| Compound | Symmetry | Theory | Result |
|---|---|---|---|
| RbAgPaTe3 | P21/m | r2SCAN+rVV10 | energy above hull 30 meV/atom; cohesive energy 4.03 eV/atom; density 6.24 g/cm³; formation energy with spin-orbit coupling -0.960 eV/atom |
| TaNb4V | No. 123 | DFT-r2SCAN | states at Fermi level with spin-orbit coupling 1.23 per eV per atom; cohesive energy with spin-orbit coupling 6.24 eV/atom |
| BaCaTc2O8 | No. 164 | r2SCAN shifted to the HSE06 gap | refractive index at long wavelengths 1.97; electronic permittivity 3.87; refractive index at 589 nm 1.44; birefringence at long wavelengths 0.170; birefringence at 589 nm 1.313; onset of direct absorption at 1 per μm 1.77 eV |
| YNi3Al2 | No. 191 | DFT-r2SCAN | mean Bader charge (Y) 1.68 e; mean Bader charge (Ni) -1.56 e; mean Bader charge (Al) 1.50 e |